Computed values

(111) surface of silicon with one F atop every top-layer Si atom, etch step (*Si)SiF3 + Br(g) → *Si• + SiBrF3(g) (Br• breaking the last Si-Si back bond; once the site has reacted with 2 F2), in-plane supercell area: 1.15 nm2 / rev-vdW-DF2//r2SCAN+rVV10 (remark: r2SCAN+rVV10 missed its lab check on barriers; an adsorbed atom starts beneath the surface; semilocal DFT tends to lower or remove radicals' barriers) / Ea from the adsorbed state: 0.19 eV / reverse activation barrier relative to the adsorbed products: 2.52 eV / overall barrier height with desorption, max(Ej − Ei) for state j after state i: 0.32 eV
bare anatase TiO2(101), reaction ZrCl4 → ZrCl3* + Cl* (dissociative adsorption), 1.16 nm² cell / HSE06-D3(BJ)//r2SCAN+rVV10 (remark: r2SCAN+rVV10 missed its lab check on barriers; a higher saddle may lie on the way) / activation energy Ea measured from the adsorbed state: 1.01 eV / ΔE‡ relative to separated reactants: -1.91 eV / reverse barrier: 0.21 eV
bare zinc-blende ZnS(110), etch step (*Cl)(*SH)2ZnCl → the surface without it + ZnCl2(g) (ZnCl2 leaving; once the site has reacted with 2 HCl), in-plane supercell area: 1.22 nm2 / RPBE//r2SCAN+rVV10 (remark: not checked against measurements; no saddle was found) / E_act: 0.19 eV
SiO2 (amorphous, OH coverage 4.1 nm⁻²), reaction O-H* + SiMe(NMe2)3 → O-SiMe(NMe2)2* + HNMe2 (first ligand exchange), computational cell spanning 1.45 nm^2 / HSE06-D3(BJ)//r2SCAN+rVV10 (remark: r2SCAN+rVV10 missed its lab check on barriers; one patch of a glass that a learned potential made) / activation energy Ea measured from the adsorbed state: 0.99 eV / ΔE‡ relative to separated reactants: -0.37 eV / activation barrier for the reverse reaction, starting from the adsorbed products: 1.62 eV / overall kinetic barrier (largest E_later − E_earlier over all pairs of states, counting desorption): 0.99 eV
hydroxylated α-Al2O3(0001) surface bearing 15.3 bridging OH per nm², reaction O-H* + O-Al(acac)2* → (O)2Al(acac)* + Hacac (later ligand exchange; following O-H* + Al(acac)3 → O-Al(acac)2* + Hacac; the grafted Al is bonded to one O and two OH of the surface), computational cell spanning 1.37 nm^2 / HSE06-D3(BJ)//r2SCAN+rVV10 (remark: r2SCAN+rVV10 missed its lab check on barriers) / barrier height ΔE‡: 0.69 eV / activation barrier for the reverse reaction, starting from the adsorbed products: 0.22 eV
β-Si3N4(0001) slab with 6.0 NH2 and 6.0 NH surface sites per nm², reaction Ga-N-H* + AlMe3 → Ga-N-AlMe2* + CH4 (next cycle's ligand exchange; following N-H* + GaMe3 → N-GaMe2* + CH4 and then N-GaMe2* + NH3 → N-GaMe(NH2)* + CH4 and then N-GaMe(NH2)* + NH3 → N-Ga(NH2)2* + CH4; the grafted Ga is bonded to one N and one NH2 of the surface), computational cell spanning 1.50 nm^2 / r2SCAN+rVV10 (remark: this method missed its lab check on barriers) / activation energy Ea measured from the adsorbed state: 1.49 eV / ΔE‡ relative to separated reactants: -0.37 eV / activation barrier for the reverse reaction, starting from the adsorbed products: 1.06 eV
bare Ge(100), with buckled dimers (p(2×2)), reaction Ti(NMe2)3* → Ti(NMe2)2* + NMe2* (further dissociation; following Ti(NMe2)4 → Ti(NMe2)3* + NMe2*; the grafted Ti is bonded to one Ge of the surface), 1.28 nm² cell / HSE06-D3(BJ)//r2SCAN+rVV10 (remark: not checked against measurements; the reference surface isn't in its lowest form) / E_act: 3.25 eV / reverse barrier: 0.13 eV
clean GaAs(110) surface, etch step *AsH + HCl(g) → Cl (on 1 Ga) + *AsH-H (HCl splitting its H-Cl bond; once the site has reacted with 1 HCl), lateral cell size: 1.35 nm² / HSE06-D3(BJ)//r2SCAN+rVV10 (remark: not checked against measurements; a barrierless path may exist) / Ea (from the adsorbed state): 0.91 eV / E(TS) − E(separated reactants): 0.16 eV / reverse barrier: 0.61 eV